reaction Rh(acac)(cod)* + O* → Rh(acac)* + cyclo[CH(O)CH2CH2CHCHCH2CH2CH]* on Rh(111), acac: acetylacetonate, cod: 1,5-cyclooctadiene; harmonic transition-state theory on optB88-vdW//rev-vdW-DF2 (remark: the same calculation in rev-vdW-DF2 missed its lab check on barriers; the path may rise further; only an estimate, as no saddle converged); log10 of the forward rate constant in s⁻¹ (200 °C, per site at unit coverages) -12.5; log10 of the forward rate constant in s⁻¹ (300 °C, per site at unit coverages) -7.9; log10 of the forward rate constant in s⁻¹ (400 °C, per site at unit coverages) -4.7; log10 of the backward rate constant in s⁻¹ (300 °C, per site at unit coverages) 2.7
surface reaction CH3C(C)C(CH3)O_ads → CH3C(C)C(CH2)O_ads + H_ads on single-crystal Ru(0001); harmonic transition-state theory on rev-vdW-DF2 (remark: this method missed its lab check on barriers); log10 of the forward rate constant in s⁻¹ (200 °C) 8.1; log10 of the forward rate constant in s⁻¹ (300 °C) 8.8; log10 of the forward rate constant in s⁻¹ (400 °C) 9.4; log10 of the backward rate constant in s⁻¹ (300 °C, per site at unit coverages) 6.4
CH3* + O* -> CH2* + OH* on Co (0001); harmonic transition-state theory on rev-vdW-DF2 (remark: this method missed its lab check on barriers); log10 of the forward rate constant in s⁻¹ (200 °C, per site at unit coverages) 0.8; log10 of the forward rate constant in s⁻¹ (300 °C, per site at unit coverages) 3.0; log10 of the forward rate constant in s⁻¹ (400 °C, per site at unit coverages) 4.5; log10 of the backward rate constant in s⁻¹ (300 °C, per site at unit coverages) 6.1
the reaction C2H2* → 2 CH* on Si-terminated Mo5Si3(110); harmonic transition-state theory on rev-vdW-DF2 (remark: this method missed its lab check on barriers); log10 of the forward rate constant in s⁻¹ (200 °C) -2.8; log10 of the forward rate constant in s⁻¹ (300 °C) 0.0; log10 of the forward rate constant in s⁻¹ (400 °C) 2.0; log10 of the backward rate constant in s⁻¹ (300 °C, per site at unit coverages) -0.1; log10 of the reaction probability per collision from the gas (300 °C) 0.0
the reaction cyclo[CH2CHCHCH2CHCHCHCH]* + O* → cyclo[CH2CHCHCHCHCHCHCH]* + OH* on Cu(111); harmonic transition-state theory on RPBE//rev-vdW-DF2; log10 of the forward rate constant in s⁻¹ (200 °C, per site at unit coverages) 12.1; log10 of the forward rate constant in s⁻¹ (300 °C, per site at unit coverages) 12.3; log10 of the forward rate constant in s⁻¹ (400 °C, per site at unit coverages) 12.5; log10 of the backward rate constant in s⁻¹ (300 °C, per site at unit coverages) 6.6
surface reaction CH3CH2I_ads → CH2CH2I_ads + H_ads on single-crystal W(110); harmonic transition-state theory on rev-vdW-DF2 (remark: this method missed its lab check on barriers; further bonds break past the saddle); log10 of the forward rate constant in s⁻¹ (200 °C) 12.1; log10 of the forward rate constant in s⁻¹ (300 °C) 12.1; log10 of the forward rate constant in s⁻¹ (400 °C) 12.1; log10 of the backward rate constant in s⁻¹ (300 °C, per site at unit coverages) 7.1; log10 of the reaction probability per collision from the gas (300 °C) 0.0
reaction NbHCp2* → NbCp2* + H* on Si-terminated NbSi2(10-12); harmonic transition-state theory on optB88-vdW//rev-vdW-DF2 (remark: the same calculation in rev-vdW-DF2 missed its lab check on barriers; the surface itself rearranges; the barrier may be far too high, as the path may not begin at the reactant's lowest pose); log10 of the forward rate constant in s⁻¹ (200 °C) 3.9; log10 of the forward rate constant in s⁻¹ (300 °C) 5.5; log10 of the forward rate constant in s⁻¹ (400 °C) 6.7; log10 of the backward rate constant in s⁻¹ (300 °C, per site at unit coverages) 6.2
cyclo[C(CHCH)CHCHCHCHCH]* → cyclo[C(CHCH)CCHCHCHCH]* + H* on Mo(321); harmonic transition-state theory on rev-vdW-DF2 (remark: this method missed its lab check on barriers); log10 of the forward rate constant in s⁻¹ (200 °C) 6.3; log10 of the forward rate constant in s⁻¹ (300 °C) 7.4; log10 of the forward rate constant in s⁻¹ (400 °C) 8.2; log10 of the backward rate constant in s⁻¹ (300 °C, per site at unit coverages) 4.3
dissociation of adsorbed O2 into 2 adsorbed O atoms on Ni/Si-terminated NiSi(111); harmonic transition-state theory on optB88-vdW//rev-vdW-DF2 (remark: the same calculation in rev-vdW-DF2 missed its lab check on barriers; it probably has a faster way to split); log10 of the forward rate constant in s⁻¹ (200 °C) 13.0; log10 of the forward rate constant in s⁻¹ (300 °C) 13.0; log10 of the forward rate constant in s⁻¹ (400 °C) 13.0; log10 of the backward rate constant in s⁻¹ (300 °C, per site at unit coverages) -24.0; log10 of the reaction probability per collision from the gas (300 °C) 0.0
reaction Ir(cod)* → Ir* + cod* on Ir(111), cod: 1,5-cyclooctadiene; harmonic transition-state theory on optB88-vdW//rev-vdW-DF2 (remark: the same calculation in rev-vdW-DF2 missed its lab check on barriers; only an estimate, as no saddle converged); log10 of the forward rate constant in s⁻¹ (200 °C) -11.3; log10 of the forward rate constant in s⁻¹ (300 °C) -6.9; log10 of the forward rate constant in s⁻¹ (400 °C) -3.7; log10 of the backward rate constant in s⁻¹ (300 °C, per site at unit coverages) 6.3
formation of SiCl* and dmap* from SiClOCH(CH2N(CH3)2)(CH3)* on the Ni-terminated (100) facet of δ-Ni2Si (indexed with b < a < c), dmap: 1-dimethylamino-2-propoxide; harmonic transition-state theory on optB88-vdW//rev-vdW-DF2 (remark: the same calculation in rev-vdW-DF2 missed its lab check on barriers; the barrier may be far too high, as the path may not begin at the reactant's lowest pose); log10 of the forward rate constant in s⁻¹ (200 °C) -0.3; log10 of the forward rate constant in s⁻¹ (300 °C) 1.9; log10 of the forward rate constant in s⁻¹ (400 °C) 3.5; log10 of the backward rate constant in s⁻¹ (300 °C, per site at unit coverages) 6.3
elementary step Ru(CH3CH(CH2)CH3)F4* → Ru(CH3C(CH2)CH3)F4* + H* over RuAl(100) with Al termination; harmonic transition-state theory on optB88-vdW//rev-vdW-DF2 (remark: the same calculation in rev-vdW-DF2 missed its lab check on barriers); log10 of the forward rate constant in s⁻¹ (200 °C) -6.2; log10 of the forward rate constant in s⁻¹ (300 °C) -2.8; log10 of the forward rate constant in s⁻¹ (400 °C) -0.5; log10 of the backward rate constant in s⁻¹ (300 °C, per site at unit coverages) -6.6
reaction Al(CH3CH(CH2)CH3)2(Cp)* → Al(CH3CH(CH2)CH3)(Cp)* + CH3CH(CH2)CH3* on Al-terminated γ-TiAl(110); harmonic transition-state theory on r²SCAN+rVV10//rev-vdW-DF2 (remark: the same calculation in rev-vdW-DF2 missed its lab check on barriers; the saddle has no imaginary mode on a rigid slab; the slab's lower magnetic state isn't used); log10 of the forward rate constant in s⁻¹ (200 °C) 12.4; log10 of the forward rate constant in s⁻¹ (300 °C) 12.4; log10 of the forward rate constant in s⁻¹ (400 °C) 12.4; log10 of the backward rate constant in s⁻¹ (300 °C, per site at unit coverages) 6.5; log10 of the reaction probability per collision from the gas (300 °C) -0.1
surface reaction SiCl4_ads → SiCl3_ads + Cl_ads on CoSi2(110), Co/Si termination; harmonic transition-state theory on optB88-vdW//rev-vdW-DF2 (remark: the same calculation in rev-vdW-DF2 missed its lab check on barriers; the saddle is mainly another motion than the bond's breaking); log10 of the forward rate constant in s⁻¹ (200 °C) 6.8; log10 of the forward rate constant in s⁻¹ (300 °C) 7.8; log10 of the forward rate constant in s⁻¹ (400 °C) 8.4; log10 of the backward rate constant in s⁻¹ (300 °C, per site at unit coverages) 0.1; log10 of the reaction probability per collision from the gas (300 °C) -3.6
PH3* → PH2* + H* on the Mo/N-terminated β-Mo2N(001) surface; harmonic transition-state theory on optB88-vdW//rev-vdW-DF2 (remark: the same calculation in rev-vdW-DF2 missed its lab check on barriers; the saddle is mainly another motion than the bond's breaking); log10 of the forward rate constant in s⁻¹ (200 °C) 10.7; log10 of the forward rate constant in s⁻¹ (300 °C) 10.9; log10 of the forward rate constant in s⁻¹ (400 °C) 11.0; log10 of the backward rate constant in s⁻¹ (300 °C, per site at unit coverages) 3.6; log10 of the reaction probability per collision from the gas (300 °C) 0.0
breakdown of Al(CH3)2Cl2 already adsorbed on Al/Rh-terminated RhAl(110) into Al(CH3)Cl2* and CH3*; harmonic transition-state theory on RPBE//rev-vdW-DF2; log10 of the forward rate constant in s⁻¹ (200 °C) 7.1; log10 of the forward rate constant in s⁻¹ (300 °C) 7.9; log10 of the forward rate constant in s⁻¹ (400 °C) 8.5; log10 of the backward rate constant in s⁻¹ (300 °C, per site at unit coverages) 6.1
IrH(PF3)(ads) → Ir(PF3)(ads) + H(ads) on Si-terminated IrSi(011) (axes b < a < c); harmonic transition-state theory on RPBE//rev-vdW-DF2; log10 of the forward rate constant in s⁻¹ (200 °C) 4.7; log10 of the forward rate constant in s⁻¹ (300 °C) 6.2; log10 of the forward rate constant in s⁻¹ (400 °C) 7.2; log10 of the backward rate constant in s⁻¹ (300 °C, per site at unit coverages) 9.3
surface reaction CH3O_ads → CH3_ads + O_ads on CoAl(110), Al/Co termination; harmonic transition-state theory on RPBE//rev-vdW-DF2; log10 of the forward rate constant in s⁻¹ (200 °C) -1.6; log10 of the forward rate constant in s⁻¹ (300 °C) 0.9; log10 of the forward rate constant in s⁻¹ (400 °C) 2.8; log10 of the backward rate constant in s⁻¹ (300 °C, per site at unit coverages) -4.6
surface step H2* + Cl* → HCl* + H* over Si-terminated MoSi2(112) (tetragonal phase); harmonic transition-state theory on optB88-vdW//rev-vdW-DF2 (remark: the same calculation in rev-vdW-DF2 missed its lab check on barriers); log10 of the forward rate constant in s⁻¹ (200 °C, per site at unit coverages) -2.9; log10 of the forward rate constant in s⁻¹ (300 °C, per site at unit coverages) -0.8; log10 of the forward rate constant in s⁻¹ (400 °C, per site at unit coverages) 0.7; log10 of the backward rate constant in s⁻¹ (300 °C, per site at unit coverages) 8.4
elementary step *Ti(NH2)Br → *Ti(HBr)(NH) on the N/Ti-terminated (100) surface of TiN; harmonic transition-state theory on RPBE//rev-vdW-DF2; log10 of the forward rate constant in s⁻¹ (200 °C) -15.3; log10 of the forward rate constant in s⁻¹ (300 °C) -10.0; log10 of the forward rate constant in s⁻¹ (400 °C) -6.3; log10 of the backward rate constant in s⁻¹ (300 °C) 12.0
elementary step Ta(CH3OH)(CH3O)(NH)(ad) → Ta(CH3O)(NH)(ad) + CH3OH(ad) on ε-TaN(10-11) terminated by N atoms; harmonic transition-state theory on r²SCAN+rVV10//rev-vdW-DF2 (remark: the same calculation in rev-vdW-DF2 missed its lab check on barriers); log10 of the forward rate constant in s⁻¹ (200 °C) 6.8; log10 of the forward rate constant in s⁻¹ (300 °C) 8.0; log10 of the forward rate constant in s⁻¹ (400 °C) 8.9; log10 of the backward rate constant in s⁻¹ (300 °C, per site at unit coverages) 3.4